{"formula": "InNaO", "sg": "P4/mmm", "case": "-0.5% (001) biaxial strain", "xc": "DFT-r2SCAN", "N(E) within ~0.2 eV of EF [states/eV per atom]": 0.194}